Calculated properties

wurtzite zinc(II) oxide, Cu-vacancy pair (CuZn–VO), charge 0, spin 1/2, about Cs symmetry, nucleus: O with 1 Cu at 1.91 Å and 3 Zn at 2.00 Å, 1.91 Å from the atom with the most spin
functional: HSE06 hybrid DFT
remark: this charge is never the stable one
¹⁷O isotropic hyperfine coupling constant: -42.7 MHz
A_dip(¹⁷O) (A∥ = A_iso + 2A_dip): -19.0 MHz
eQV_zz/h at the ¹⁷O nucleus: -2.34 MHz
quadrupolar asymmetry parameter ηQ: 0.02
site spin magnetisation (Voronoi-cell integration): 0.109 electrons
net s-electron spin within the atom's projector augmented-wave sphere: 0.006 electrons

α-cristobalite SiO2(101) with 4.9 single silanols per nm², then modified (added HCl: 2.5 per nm²), recoil ejection of H3O from the surface, kick along the outward normal to the group H3O as a whole, which has no covalent bonds to the surface and whose O lies 0.99 Å below the highest atom, 1.63 nm² cell at 0 K
functional: r2SCAN molecular dynamics
remark: not checked against measurements; it's so stretched that it may come apart
outward translational energy of desorbed OH2(ClH) (estimated, 1.867 eV recoil): 0.13 eV
outward translational energy of desorbed OH2(ClH) (estimated, 1.97 eV recoil): 0.19 eV

aluminium nitride [P6_3mc, hexagonal], N_i at the threading screw dislocation (b = c), pure screw, b = [0001] along its own line, minimum-energy core found, single defect in a cell 10.0 Å long along the line
functional: r2SCAN meta-GGA
remark: this method missed its lab check in Si
Eb to the dislocation (q = -1, Eb > 0 attractive): 5.01 eV
Eb to the dislocation (q = +1, Eb > 0 attractive): 5.09 eV
Eb to the dislocation (q = 0, Eb > 0 attractive): 4.65 eV

m-zirconium oxide, Se replacing O (SeO), 3-fold Zr-coordinated O site, mean distance 2.09 Å, total magnetic moment 1 μB for q = +1 and 0 μB for q = 0
functional: r2SCAN + one-dimensional multiphonon theory with HSE06 coupling
remark: it has rearranged away from the named sites; one charge is never the lowest (negative U); the host also self-traps holes; such values missed their lab check badly, and real capture can be far faster
hole capture cross section by direct multiphonon emission at room temperature for the defect in charge state 0: 3.4e-17 cm²

polar orthorhombic (Pca21) Hf0.5Zr0.5O2, +1% biaxial strain relative to the polar phase's (011) plane, lowest-energy orientation for this phase, one Hf16Zr16O64 SQS cell
functional: DFT-LDA
remark: not checked against measurements
calculated energy gap: 4.0 eV

indium(III) phosphide [F-43m, cubic], magnesium on the indium sublattice at the In-core 90° Shockley partial dislocation, Burgers vector 1/6⟨112⟩, line along ⟨110⟩, glide plane (111), core structure: glide set, with the double-period reconstruction, one defect per 16.7 Å of line
functional: dielectric-dependent r2SCAN hybrid on r2SCAN geometries
remark: the same calculation in r2SCAN missed its lab check in Si; includes the potential of a charged line, which depends on the cell
defect–dislocation binding energy (>0 attractive), Fermi level 64% up the band gap, core charge +1, bulk charge -1: 0.29 eV

amorphous In-Ga-Zn oxide (In:Ga:Zn = 5:1:6), Zn atom (bonded to 5 O; 2.81 Å from the defect) at an O vacancy with one H 2.7 Å away (charge -1; as H on metal; the missing O was bonded to 1 In and 3 Zn; the metals nearest to the vacant site are Zn at 1.6 Å, Zn at 1.8 Å, In at 2.0 Å, Zn at 2.2 Å and Zn at 3.1 Å)
functional: HSE06 on r2SCAN geometries
remark: such values missed their lab check; a learned potential made the glass; it may ionize in a larger cell; metals trap two of the electrons, and in HSE06 such forms are almost never as stable as charge +1
C_Q (e²qQ/h) of ⁶⁷Zn: 28.5 MHz

moly disilicide [I4/mmm, tetragonal], interstitial vanadium diffusion
functional: PBEsol on r2SCAN geometries
remark: not checked against measurements; may not be converged with the cell's size
dissolution energy of V at the rate-limiting saddle point (reference: bulk vanadium): 6.67 eV

ruthenium metal [P6_3/mmc, hexagonal], cleavage fracture on a (0001) plane decorated with Co_Ru substitutional defects, Γ_Co = 7.9 nm⁻² (1 per 2 primitive 2D cells), cell charge q = 0, cleaved between atomic planes spaced by 2.13 Å
functional: r2SCAN meta-GGA
energy per unit area to pull the two half-crystals rigidly apart by 0.25 Å: 0.432 J/m2
energy per unit area to pull the two half-crystals rigidly apart by 0.45 Å: 1.088 J/m2
energy per unit area to pull the two half-crystals rigidly apart by 0.57 Å: 1.520 J/m2
energy per unit area to pull the two half-crystals rigidly apart by 0.65 Å: 1.809 J/m2
energy per unit area to pull the two half-crystals rigidly apart by 0.9 Å: 2.659 J/m2
energy per unit area to pull the two half-crystals rigidly apart by 1.4 Å: 3.927 J/m2

cleavage of the Sn–O bond in the tin-oxo resist model cluster Sn(CH3)(OH)2-OSn(OH)2CH3 by aqueous HCl, 3 extra explicit H2O, [preassociated etchant] = 1 M, via initial coordination of the entering group to the metal
functional: ωB97M-V/SMD//B3LYP-D4
remark: this method missed its lab check; includes the metal's uptake of water; the metal may hold too few waters; forms with a further bridge, which can be much lower, were left out
reactant-complex free energy at 25 °C, referenced to the free reactants: -49.4 kJ/mol
first transition-state free energy referenced to the reactants at infinite separation (tin–chlorine bond formation, 25 °C): -36.0 kJ/mol

zircon-type hafnium orthosilicate, B-vacancy pair (BSi–VO), charge +1, Cs symmetry, local vibrational mode: the 2nd highest of 3
functional: PBEsol at r2SCAN's lattice
remark: its lab check passed, but had no case like this; may lie within the host's longitudinal optical band
wave number within the harmonic approximation: 1153 cm⁻¹

(110) face of GaSb with no preadsorbed species, etch step *SbH2 + *SbH → *Sb + SbH3(g) (SbH3 forming from SbH2 and a neighbouring SbH; once the site has reacted with 3 HBr), 1.58 nm² surface cell
functional: HSE06-D3(BJ)//r2SCAN+rVV10
remark: not checked against measurements; the initial surface may have a lower form; the path doesn't form the gaseous product
activation energy: 1.64 eV

freestanding (100)-oriented HfO2 thin film 6 cation layers thick, cut from the ferroelectric orthorhombic Pca2_1 phase, polar axis [001], bare (1×2) slab, 2 Sm on Hf sites and 1 oxygen vacancy per 51 Å², dopants in the 2nd cation layer
functional: PBEsol on r2SCAN+rVV10 geometries
remark: the same calculation in r2SCAN+rVV10 missed its lab check; the doped film is only metastable with the dopants in the middle; includes a rearrangement of a face with the dopants in the middle
E_seg (vs. film center, < 0 favorable): -0.226 eV per Sm

Si(100)-(2×1), with one F on each dimer atom, one impact of a neutral 25 eV Xe atom, incident along the normal, aimed at a point 0.1 Å from the highest Si atom, on a line that passes 0.59 Å from F 1.5 Å above the top and 0.10 Å from Si at the top, slab at 0 K
functional: r2SCAN molecular dynamics
remark: not checked against measurements; one trajectory, not a mean
number of the slab's bonds left broken between the atoms that remain, after relaxing: 5
number of bonds formed anew between the slab's remaining atoms, relaxed structure: 4

amorphous In-Ga-Zn-O (In:Ga:Zn = 1:2:1), metal with a share of the trapped electrons at an O vacancy (charge 0)
functional: HSE06 on r2SCAN geometries
remark: such values missed their lab check, which had only other elements; a learned potential made the glass; some sites include a lasting rearrangement of the glass
average absolute ¹¹⁵In quadrupole coupling constant C_Q over 17 sites occupied by In: 304 MHz
¹¹⁵In nuclear quadrupole coupling constant C_Q (absolute value, minimum over 17 indium sites): 100 MHz
upper end of the range of ¹¹⁵In C_Q magnitudes at 17 indium sites: 417 MHz
1σ spread in the magnitude of C_Q(¹¹⁵In) across 17 In sites: 90 MHz
unsigned ¹¹⁵In QCC (C_Q), avg. of the 3 sites with In–O CN of 3: 394 MHz
unsigned ¹¹⁵In QCC (C_Q), avg. of the 10 sites with In–O CN of 4: 323 MHz

Mg-Hf codoped zincblende AlN with 25% and 25% of the cations replaced, respectively, zero stress, one Al24Mg12Hf12N48 special quasirandom structure (SQS)
functional: HSE06 on r2SCAN+rVV10 geometries
remark: not checked against measurements
VBM relative to wurtzite, aligned at the anions: -0.56 eV
ΔEc relative to wurtzite (anion-aligned): -0.43 eV